Compound & Space group & Method & Result \\
\hline
SrAuIn5 & P4/mmm & r²SCAN & field gradient Vzz (Au) 1.70 ×10²¹ V/m²; field gradient's asymmetry (Au) 0.00 \\
BaTaNiS3 & P21/m & r²SCAN & field gradient Vzz (Ta) 11.6 ×10²¹ V/m²; field gradient's asymmetry (Ta) 0.78; quadrupole coupling size (Ta) 891 MHz; highest NQR line (Ta) 178 MHz \\